Simulation summary

Y2CN3Cl (space group Cmmm) by r2SCAN => average Bader volume of Y 13.9 Å³, average Bader volume of C 6.1 Å³, average Bader volume of N 15.9 Å³, average Bader volume of Cl 28.1 Å³
AuCeCsTe3 (space group Cmcm) by r2SCAN+rVV10 => average Bader volume of Cs 37.9 Å³, average Bader volume of Ce 20.8 Å³, average Bader volume of Au 26.6 Å³, average Bader volume of Te 42.3 Å³
Ga6Mn6Y (space group Imm2) by r2SCAN => average Bader volume of Y 15.3 Å³, average Bader volume of Mn 13.7 Å³, average Bader volume of Ga 17.8 Å³
ZnYGe (space group P-6m2) by r2SCAN => average Bader volume of Y 16.6 Å³, average Bader volume of Zn 18.9 Å³, average Bader volume of Ge 25.2 Å³
Ag7Y2 (space group Cmcm) by r2SCAN => average Bader volume of Y 16.7 Å³, average Bader volume of Ag 20.9 Å³
VScRbBr6 (space group P-31c) by r2SCAN+U+rVV10 => average Bader volume of Rb 29.1 Å³, average Bader volume of Sc 10.3 Å³, average Bader volume of V 12.2 Å³, average Bader volume of Br 38.3 Å³
Ca7Bi3N2 (space group Cmmm) by r2SCAN+rVV10 => average Bader volume of Ca 14.6 Å³, average Bader volume of Bi 51.6 Å³, average Bader volume of N 19.6 Å³
FeLaN3 (space group C2/m) by r2SCAN => average Bader volume of La 21.5 Å³, average Bader volume of Fe 15.0 Å³, average Bader volume of N 14.4 Å³
SrUO2(TeO3)2 (space group C2/m) by r2SCAN+rVV10 => average Bader volume of Sr 17.3 Å³, average Bader volume of U 14.6 Å³, average Bader volume of Te 18.4 Å³, average Bader volume of O 15.4 Å³
Pa3Ba4LiS12 (space group Im-3m) by r2SCAN+rVV10 => average Bader volume of Li 3.7 Å³, average Bader volume of Ba 29.9 Å³, average Bader volume of Pa 17.6 Å³, average Bader volume of S 31.5 Å³
Ta2InF11 (space group Ibam) by r2SCAN => average Bader volume of In 29.4 Å³, average Bader volume of Ta 8.8 Å³, average Bader volume of F 15.1 Å³
KAs4O6At (space group P6/mmm) by r2SCAN+rVV10 => average Bader volume of K 20.7 Å³, average Bader volume of As 15.8 Å³, average Bader volume of O 15.3 Å³, average Bader volume of At 45.1 Å³